Calculated properties

According to PBEsol on HSE06 geometries, an interstitial tantalum atom in zincblende GaAs (F-43m) (charge +2, spin 3/2, about Td symmetry, nucleus: Ga with 4 As at 2.44 to 2.48 Å, 4.72 Å from the atom with the most spin, mean of 12 alike) (remark: the isotropic part lacks core polarization) has a Fermi contact term for ⁶⁹Ga of 11.6 MHz and a ⁶⁹Ga anisotropic hyperfine parameter b (A∥ = a + 2b) of 0.56 MHz.
According to PBEsol on HSE06 geometries, boron substituting for gallium next to iron substituting for gallium in hexagonal GaN (charge +1, spin 3, about C1 symmetry, nucleus: Ga with 4 N at 1.93 to 1.95 Å, 3.16 Å from the atom with the most spin) (remark: a state with opposed spins is lower; not HSE06's ground state; the isotropic part lacks core polarization) has a Fermi contact term for ⁶⁹Ga of -4.92 MHz and a ⁶⁹Ga anisotropic hyperfine parameter b (A∥ = a + 2b) of 1.02 MHz.